Calculated properties

Crystal	Symmetry	System	Functional	Remark	Result
LaPd2GeSb	#129	-	PBEsol	-	D(E) averaged from about 0.2 eV below to about 0.2 eV above E_F 0.403 states/eV per atom; Hill-averaged shear modulus G_H 36.66 GPa; Young's modulus (Voigt–Reuss–Hill average) 99.49 GPa; second-order elastic constant C11 170.3 GPa; second-order elastic constant C12 77.27 GPa; second-order elastic constant C13 96.12 GPa
Ti4CuBi2	I4/mcm	(101) surface, 8.7 Å film	HSE06	-	D(E) averaged from about 0.2 eV below to about 0.2 eV above E_F 0.591 states/eV per atom
Mg2In7 (0001)	#162	t_film = 14.4 Å	PBEsol	doubtful	D(E) averaged from about 0.2 eV below to about 0.2 eV above E_F 0.405 states/eV per atom
LaScPd2Ga2	-	(10-10) film, about 12 Å thick, with Zn for the outermost Ga	optPBE-vdW	-	D(E) averaged from about 0.2 eV below to about 0.2 eV above E_F 0.684 states/eV per atom
alpha-Fe2O3	R-3c	(11-20) surface, 9.4 Å film	AM05	-	D(E) averaged from about 0.2 eV below to about 0.2 eV above E_F 1.168 states/eV per atom; spin polarisation of the electronic states near the Fermi level -44.52 %; largest single-site spin moment (m_max) 2.987 Bohr magnetons
B2 BeCu (110)	-	t_film = 15.1 Å	PBEsol	-	D(E) averaged from about 0.2 eV below to about 0.2 eV above E_F 0.295 states/eV per atom
Fe4PdNi7 (001)	#2	t_film = 12.3 Å	HSE06	-	D(E) averaged from about 0.2 eV below to about 0.2 eV above E_F 0.251 states/eV per atom; spin polarisation of the electronic states near the Fermi level -21.43 %; largest single-site spin moment (m_max) 3.491 Bohr magnetons
LaYPt2	Amm2	-	r²SCAN+SOC	-	D(E) averaged from about 0.2 eV below to about 0.2 eV above E_F 0.644 states/eV per atom; average Fermi velocity 4.598 10⁵ m/s
Hf4AuS8	F-43m	(001) surface, 5.2 Å film	WC	-	D(E) averaged from about 0.2 eV below to about 0.2 eV above E_F 0.479 states/eV per atom
Cu4As	I4/m	(100) surface, 8.7 Å film	PBEsol+D3(BJ)	-	D(E) averaged from about 0.2 eV below to about 0.2 eV above E_F 0.334 states/eV per atom
YHfSb	-	(100)-oriented film, ~8 Å thick, indexed on the ordered crystal's axes, outermost Y replaced by Sc	HSE06	-	D(E) averaged from about 0.2 eV below to about 0.2 eV above E_F 0.960 states/eV per atom
RuGeSi	P4/nmm	(001) surface, 16.1 Å film	LDA	-	D(E) averaged from about 0.2 eV below to about 0.2 eV above E_F 0.399 states/eV per atom
Zr3Co2Cu (110)	#123	t_film = 4.5 Å	PBEsol	-	D(E) averaged from about 0.2 eV below to about 0.2 eV above E_F 1.019 states/eV per atom
Au3Ag4	#12	-	optB86b-vdW	-	D(E) averaged from about 0.2 eV below to about 0.2 eV above E_F 0.271 states/eV per atom
TiTaAl	-	(10-10)-oriented film, approximately 8 Å thick, with Cd on the outermost Al sites	r2SCAN	-	D(E) averaged from about 0.2 eV below to about 0.2 eV above E_F 0.903 states/eV per atom
Zr3TiAs4	P3m1	-	MVS	-	D(E) averaged from about 0.2 eV below to about 0.2 eV above E_F 0.359 states/eV per atom